Computed values

low-density a-InGaZnO4 model with ρ = 4.75 g·cm⁻³, O atom (neighbours Zn at 1.99 Å (which has 3 O), Zn at 2.05 Å (3 O), In at 2.16 Å (5 O), In at 2.17 Å (5 O); 2.8 Å from the defect) at an O vacancy (charge 0; the missing O was bonded to 1 In and 3 Zn; nearest metals Zn at 1.6 Å, In at 1.6 Å, Zn at 2.3 Å, Zn at 3.0 Å and Zn at 3.1 Å) by HSE06 on r2SCAN geometries (remark: such values missed their lab check; a learned potential made the glass; includes a lasting rearrangement of the glass) -> C_Q (e²qQ/h) of ¹⁷O -3.08 MHz, η (EFG) 0.86
amorphous SiO2 with 4.1×10¹⁴ OH/cm², reaction O-SiH(NMe2)2* + H2O → O-SiH(NMe2)(OH)* + HNMe2 (co-reactant's ligand exchange; following O-H* + SiH(NMe2)3 → O-SiH(NMe2)2* + HNMe2; the grafted Si is bonded to one O of the surface), cell cross-section 1.45 nm² parallel to the surface by r2SCAN+rVV10 (remark: one patch of a glass that a learned potential made) -> new Si-O bond length in the product 1.65 Å, new H-O bond length in the product 0.98 Å